Formula	Space group	System	Functional	Result
AgAsF6	R-3	-	DFT-r2SCAN	crystallographic density Dx 4.40 g/cm^3; cohesive energy (E_coh) 3.46 eV atom⁻¹
LiFe5S8	R-3m	-	DFT-r2SCAN	total magnetic moment per atom 0.34 μ_B/atom
tetragonal RbBF4	P4/n	gap: HSE06	the Bethe-Salpeter equation (on r2SCAN's bands)	BSE binding energy of the lowest singlet exciton 1.893 eV; energy separation from S1 to the first bright excitonic state 529 meV; first bright exciton's total oscillator strength 2.99 per nm³; first bright exciton's oscillator strength in its most strongly absorbed polarisation 9.0 per nm³; E(S1) − E(T1) 185.5 meV
tetragonal RbCdClF2	P4mm	-	DFT-HSE06	computed direct band gap 5.01 eV; crystallographic density Dx 3.84 g/cm^3; energy relative to competing phases 18 meV per atom